Relaxed structures from a DFT study of these cases, among others:
- a bilayer of ZrSSe (S-Zr-Se from the bottom) on SnS2 in AbC AbC stacking; sites lettered from the bottom, anions in capitals, strained to a common lattice
- a bilayer of ZrSSe (S-Zr-Se from the bottom) on SnS2 in AbC BcA stacking; sites lettered from the bottom, anions in capitals, strained to a common lattice
- a bilayer of ZrSSe (S-Zr-Se from the bottom) on SnS2 midway between AbC AbC and AbC BcA stacking; sites lettered from the bottom, anions in capitals, strained to a common lattice
- a bilayer of ZrSSe (S-Zr-Se from the bottom) on SnS2 in AbC CaB stacking; sites lettered from the bottom, anions in capitals, strained to a common lattice
- a bilayer of ZrSSe (S-Zr-Se from the bottom) on SnS2 sliding from AbC AbC to AbC BcA stacking; sites lettered from the bottom, anions in capitals, strained to a common lattice
- a bilayer of ZrSSe (S-Zr-Se from the bottom) on SnS2 with its upper layer shifted 1/6 of the cell's long diagonal from AbC CaB stacking; sites lettered from the bottom, anions in capitals, strained to a common lattice
- a bilayer of ZrSSe (S-Zr-Se from the bottom) on SnS2 with its upper layer shifted 5/12 of the cell's long diagonal from AbC CaB stacking; sites lettered from the bottom, anions in capitals, strained to a common lattice
- a bilayer of ZrSSe (S-Zr-Se from the bottom) on SnS2 with its upper layer shifted 7/12 of the cell's long diagonal from AbC CaB stacking; sites lettered from the bottom, anions in capitals, strained to a common lattice

They can include metastable forms, forms that only their symmetry keeps from distorting, and reference structures, such as a clean host or a free molecule. Many lattices were held, and may come from another functional.

A free-standing sheet (1 S, 1 Se and 1 Zr atoms), relaxed in r2SCAN+rVV10:
3
Lattice="3.1978 -1.8462 0 3.1978 1.8462 0 0 0 18" pbc="T T F"
S 0 0 7.477
Zr 2.132 0 8.885
Se 4.264 0 10.522

A free-standing sheet (3 S, 1 Se, 1 Sn and 1 Zr atoms), relaxed in r2SCAN+rVV10:
6
Lattice="3.1978 -1.8462 0 3.1978 1.8462 0 0 0 24" pbc="T T F"
S 0 0 7.194
Sn 2.132 0 8.649
S 4.264 0 10.104
S 4.264 0 13.762
Zr 0 0 15.169
Se 2.132 0 16.806

A free-standing sheet (3 S, 1 Se, 1 Sn and 1 Zr atoms), relaxed in r2SCAN+rVV10 with the layers' lateral shift held:
6
Lattice="3.1978 -1.8462 0 3.1978 1.8462 0 0 0 24" pbc="T T F"
S 0.006 0 7.331
Sn 2.135 0 8.786
S 4.255 0 10.242
S 5.333 0 13.624
Zr 1.064 0 15.031
Se 3.196 0 16.668

A free-standing sheet (3 S, 1 Se, 1 Sn and 1 Zr atoms), relaxed in r2SCAN+rVV10:
6
Lattice="3.1978 -1.8462 0 3.1978 1.8462 0 0 0 24" pbc="T T F"
S 0 0 7.517
Sn 2.132 0 8.972
S 4.264 0 10.427
S 0 0 13.437
Zr 2.132 0 14.846
Se 4.264 0 16.483

A free-standing sheet (3 S, 1 Se, 1 Sn and 1 Zr atoms), relaxed in r2SCAN+rVV10 with the layers' lateral shift held:
6
Lattice="3.1978 -1.8462 0 3.1978 1.8462 0 0 0 24" pbc="T T F"
S 6.391 0 7.482
Sn 2.13 0 8.937
S 4.271 0 10.392
S 0.531 0 13.472
Zr 2.665 0 14.881
Se 4.798 0 16.518

A free-standing sheet (3 S, 1 Se, 1 Sn and 1 Zr atoms), relaxed in r2SCAN+rVV10 with the layers' lateral shift held:
6
Lattice="3.1978 -1.8462 0 3.1978 1.8462 0 0 0 24" pbc="T T F"
S 6.392 0 7.444
Sn 2.13 0 8.898
S 4.268 0 10.353
S 1.065 0 13.512
Zr 3.198 0 14.92
Se 5.33 0 16.556

A free-standing sheet (3 S, 1 Se, 1 Sn and 1 Zr atoms), relaxed in r2SCAN+rVV10 with the layers' lateral shift held:
6
Lattice="3.1978 -1.8462 0 3.1978 1.8462 0 0 0 24" pbc="T T F"
S 0 0 7.448
Sn 2.132 0 8.902
S 4.264 0 10.357
S 1.6 0 13.507
Zr 3.73 0 14.915
Se 5.862 0 16.552

A free-standing sheet (3 S, 1 Se, 1 Sn and 1 Zr atoms), relaxed in r2SCAN+rVV10:
6
Lattice="3.1978 -1.8462 0 3.1978 1.8462 0 0 0 24" pbc="T T F"
S 0 0 7.466
Sn 2.132 0 8.92
S 4.264 0 10.375
S 2.132 0 13.49
Zr 4.264 0 14.898
Se 0 0 16.534

A free-standing sheet (3 S, 1 Se, 1 Sn and 1 Zr atoms), relaxed in r2SCAN+rVV10 with the layers' lateral shift held:
6
Lattice="3.1978 -1.8462 0 3.1978 1.8462 0 0 0 24" pbc="T T F"
S 6.392 0 7.318
Sn 2.13 0 8.773
S 4.27 0 10.228
S 3.195 0 13.638
Zr 5.331 0 15.045
Se 1.067 0 16.682

A free-standing sheet (1 S, 1 Se and 1 Zr atoms), relaxed in rev-vdW-DF2:
3
Lattice="3.1992 -1.8471 0 3.1992 1.8471 0 0 0 18" pbc="T T F"
S 0 0 7.469
Zr 2.133 0 8.877
Se 4.266 0 10.53

A free-standing sheet (3 S, 1 Se, 1 Sn and 1 Zr atoms), relaxed in rev-vdW-DF2:
6
Lattice="3.1992 -1.8471 0 3.1992 1.8471 0 0 0 24" pbc="T T F"
S 0 0 7.215
Sn 2.133 0 8.696
S 4.266 0 10.179
S 4.266 0 13.722
Zr 0 0 15.131
Se 2.133 0 16.783

A free-standing sheet (3 S, 1 Se, 1 Sn and 1 Zr atoms), relaxed in rev-vdW-DF2 with the layers' lateral shift held:
6
Lattice="3.1992 -1.8471 0 3.1992 1.8471 0 0 0 24" pbc="T T F"
S 0.007 0 7.342
Sn 2.136 0 8.823
S 4.255 0 10.306
S 5.336 0 13.595
Zr 1.065 0 15.004
Se 3.197 0 16.657

A free-standing sheet (3 S, 1 Se, 1 Sn and 1 Zr atoms), relaxed in rev-vdW-DF2:
6
Lattice="3.1992 -1.8471 0 3.1992 1.8471 0 0 0 24" pbc="T T F"
S 0 0 7.533
Sn 2.133 0 9.013
S 4.266 0 10.495
S 0 0 13.403
Zr 2.133 0 14.815
Se 4.266 0 16.468

A free-standing sheet (3 S, 1 Se, 1 Sn and 1 Zr atoms), relaxed in rev-vdW-DF2 with the layers' lateral shift held:
6
Lattice="3.1992 -1.8471 0 3.1992 1.8471 0 0 0 24" pbc="T T F"
S 6.393 0 7.494
Sn 2.13 0 8.975
S 4.274 0 10.457
S 0.531 0 13.442
Zr 2.666 0 14.853
Se 4.8 0 16.506

A free-standing sheet (3 S, 1 Se, 1 Sn and 1 Zr atoms), relaxed in rev-vdW-DF2 with the layers' lateral shift held:
6
Lattice="3.1992 -1.8471 0 3.1992 1.8471 0 0 0 24" pbc="T T F"
S 6.394 0 7.454
Sn 2.131 0 8.934
S 4.272 0 10.417
S 1.066 0 13.483
Zr 3.199 0 14.893
Se 5.333 0 16.546

A free-standing sheet (3 S, 1 Se, 1 Sn and 1 Zr atoms), relaxed in rev-vdW-DF2 with the layers' lateral shift held:
6
Lattice="3.1992 -1.8471 0 3.1992 1.8471 0 0 0 24" pbc="T T F"
S 6.397 0 7.455
Sn 2.133 0 8.935
S 4.267 0 10.417
S 1.601 0 13.482
Zr 3.732 0 14.893
Se 5.865 0 16.545

A free-standing sheet (3 S, 1 Se, 1 Sn and 1 Zr atoms), relaxed in rev-vdW-DF2:
6
Lattice="3.1992 -1.8471 0 3.1992 1.8471 0 0 0 24" pbc="T T F"
S 0 0 7.473
Sn 2.133 0 8.953
S 4.266 0 10.435
S 2.133 0 13.464
Zr 4.266 0 14.875
Se 0 0 16.527

A free-standing sheet (3 S, 1 Se, 1 Sn and 1 Zr atoms), relaxed in rev-vdW-DF2 with the layers' lateral shift held:
6
Lattice="3.1992 -1.8471 0 3.1992 1.8471 0 0 0 24" pbc="T T F"
S 6.394 0 7.328
Sn 2.131 0 8.809
S 4.272 0 10.292
S 3.196 0 13.609
Zr 5.333 0 15.018
Se 1.068 0 16.671

A free-standing sheet (2 S and 1 Sn atoms), relaxed in optB86b-vdW:
3
Lattice="3.1941 -1.8441 0 3.1941 1.8441 0 0 0 17" pbc="T T F"
S 0 0 7.019
Sn 2.129 0 8.5
S 4.259 0 9.981

A free-standing sheet (1 S, 1 Se and 1 Zr atoms), relaxed in optB86b-vdW:
3
Lattice="3.1941 -1.8441 0 3.1941 1.8441 0 0 0 18" pbc="T T F"
S 0 0 7.467
Zr 2.129 0 8.878
Se 4.259 0 10.533

A free-standing sheet (3 S, 1 Se, 1 Sn and 1 Zr atoms), relaxed in optB86b-vdW:
6
Lattice="3.1941 -1.8441 0 3.1941 1.8441 0 0 0 24" pbc="T T F"
S 0 0 7.211
Sn 2.129 0 8.693
S 4.259 0 10.176
S 4.259 0 13.721
Zr 0 0 15.133
Se 2.129 0 16.787

A free-standing sheet (3 S, 1 Se, 1 Sn and 1 Zr atoms), relaxed in optB86b-vdW with the layers' lateral shift held:
6
Lattice="3.1941 -1.8441 0 3.1941 1.8441 0 0 0 24" pbc="T T F"
S 0.007 0 7.338
Sn 2.133 0 8.819
S 4.248 0 10.302
S 5.327 0 13.594
Zr 1.063 0 15.006
Se 3.192 0 16.661

A free-standing sheet (3 S, 1 Se, 1 Sn and 1 Zr atoms), relaxed in optB86b-vdW:
6
Lattice="3.1941 -1.8441 0 3.1941 1.8441 0 0 0 24" pbc="T T F"
S 0 0 7.524
Sn 2.129 0 9.005
S 4.259 0 10.487
S 0 0 13.407
Zr 2.129 0 14.821
Se 4.259 0 16.476

A free-standing sheet (3 S, 1 Se, 1 Sn and 1 Zr atoms), relaxed in optB86b-vdW with the layers' lateral shift held:
6
Lattice="3.1941 -1.8441 0 3.1941 1.8441 0 0 0 24" pbc="T T F"
S 6.383 0 7.487
Sn 2.127 0 8.968
S 4.267 0 10.451
S 0.53 0 13.444
Zr 2.662 0 14.858
Se 4.793 0 16.513

A free-standing sheet (3 S, 1 Se, 1 Sn and 1 Zr atoms), relaxed in optB86b-vdW with the layers' lateral shift held:
6
Lattice="3.1941 -1.8441 0 3.1941 1.8441 0 0 0 24" pbc="T T F"
S 6.384 0 7.447
Sn 2.128 0 8.928
S 4.265 0 10.411
S 1.064 0 13.485
Zr 3.194 0 14.898
Se 5.324 0 16.553

A free-standing sheet (3 S, 1 Se, 1 Sn and 1 Zr atoms), relaxed in optB86b-vdW with the layers' lateral shift held:
6
Lattice="3.1941 -1.8441 0 3.1941 1.8441 0 0 0 24" pbc="T T F"
S 6.387 0 7.448
Sn 2.129 0 8.928
S 4.26 0 10.411
S 1.598 0 13.484
Zr 3.726 0 14.898
Se 5.855 0 16.552

A free-standing sheet (3 S, 1 Se, 1 Sn and 1 Zr atoms), relaxed in optB86b-vdW:
6
Lattice="3.1941 -1.8441 0 3.1941 1.8441 0 0 0 24" pbc="T T F"
S 0 0 7.467
Sn 2.129 0 8.947
S 4.259 0 10.43
S 2.129 0 13.465
Zr 4.259 0 14.879
Se 0 0 16.533

A free-standing sheet (3 S, 1 Se, 1 Sn and 1 Zr atoms), relaxed in optB86b-vdW with the layers' lateral shift held:
6
Lattice="3.1941 -1.8441 0 3.1941 1.8441 0 0 0 24" pbc="T T F"
S 6.384 0 7.324
Sn 2.127 0 8.805
S 4.265 0 10.288
S 3.191 0 13.608
Zr 5.325 0 15.02
Se 1.067 0 16.675

A free-standing sheet (1 S, 1 Se and 1 Zr atoms), relaxed in LDA:
3
Lattice="3.1894 -1.8286 0 3.1894 1.8286 0 0 0 18" pbc="T T F"
S 0.004 0 7.498
Zr 2.126 0 8.878
Se 4.249 0 10.502

A free-standing sheet (1 S, 1 Se and 1 Zr atoms), relaxed in LDA:
3
Lattice="3.1502 -1.8188 0 3.1502 1.8188 0 0 0 18" pbc="T T F"
S 0 0 7.482
Zr 2.1 0 8.879
Se 4.2 0 10.517

A free-standing sheet (3 S, 1 Se, 1 Sn and 1 Zr atoms), relaxed in LDA:
6
Lattice="3.1502 -1.8188 0 3.1502 1.8188 0 0 0 24" pbc="T T F"
S 0 0 7.292
Sn 2.1 0 8.756
S 4.2 0 10.223
S 4.2 0 13.67
Zr 0 0 15.069
Se 2.1 0 16.707

A free-standing sheet (3 S, 1 Se, 1 Sn and 1 Zr atoms), relaxed in LDA with the layers' lateral shift held:
6
Lattice="3.1502 -1.8188 0 3.1502 1.8188 0 0 0 24" pbc="T T F"
S 0.006 0 7.432
Sn 2.103 0 8.897
S 4.191 0 10.365
S 5.253 0 13.529
Zr 1.049 0 14.929
Se 3.149 0 16.566

A free-standing sheet (3 S, 1 Se, 1 Sn and 1 Zr atoms), relaxed in LDA:
6
Lattice="3.1502 -1.8188 0 3.1502 1.8188 0 0 0 24" pbc="T T F"
S 0 0 7.635
Sn 2.1 0 9.099
S 4.2 0 10.566
S 0 0 13.324
Zr 2.1 0 14.729
Se 4.2 0 16.366

A free-standing sheet (3 S, 1 Se, 1 Sn and 1 Zr atoms), relaxed in LDA with the layers' lateral shift held:
6
Lattice="3.1502 -1.8188 0 3.1502 1.8188 0 0 0 24" pbc="T T F"
S 6.294 0 7.597
Sn 2.097 0 9.061
S 4.209 0 10.529
S 0.523 0 13.362
Zr 2.625 0 14.766
Se 4.727 0 16.403

A free-standing sheet (3 S, 1 Se, 1 Sn and 1 Zr atoms), relaxed in LDA with the layers' lateral shift held:
6
Lattice="3.1502 -1.8188 0 3.1502 1.8188 0 0 0 24" pbc="T T F"
S 6.295 0 7.546
Sn 2.098 0 9.01
S 4.207 0 10.478
S 1.049 0 13.414
Zr 3.15 0 14.817
Se 5.251 0 16.453

A free-standing sheet (3 S, 1 Se, 1 Sn and 1 Zr atoms), relaxed in LDA with the layers' lateral shift held:
6
Lattice="3.1502 -1.8188 0 3.1502 1.8188 0 0 0 24" pbc="T T F"
S 6.299 0 7.542
Sn 2.1 0 9.005
S 4.202 0 10.473
S 1.575 0 13.419
Zr 3.675 0 14.822
Se 5.775 0 16.458

A free-standing sheet (3 S, 1 Se, 1 Sn and 1 Zr atoms), relaxed in LDA:
6
Lattice="3.1502 -1.8188 0 3.1502 1.8188 0 0 0 24" pbc="T T F"
S 0 0 7.558
Sn 2.1 0 9.021
S 4.2 0 10.49
S 2.1 0 13.403
Zr 4.2 0 14.806
Se 0 0 16.441

A free-standing sheet (3 S, 1 Se, 1 Sn and 1 Zr atoms), relaxed in LDA with the layers' lateral shift held:
6
Lattice="3.1502 -1.8188 0 3.1502 1.8188 0 0 0 24" pbc="T T F"
S 6.298 0 7.408
Sn 2.099 0 8.873
S 4.204 0 10.34
S 3.149 0 13.553
Zr 5.251 0 14.954
Se 1.051 0 16.59

A free-standing sheet (3 S, 1 Se, 1 Sn and 1 Zr atoms), relaxed in r2SCAN+rVV10 with the layers' lateral shift held:
6
Lattice="3.1978 -1.8462 0 3.1978 1.8462 0 0 0 24" pbc="T T F"
S 3.196 1.841 7.395
Sn 2.131 -0.002 8.85
S 4.267 0.008 10.305
S 1.066 0.458 13.561
Zr 3.198 0.463 14.968
Se 5.33 0.464 16.605
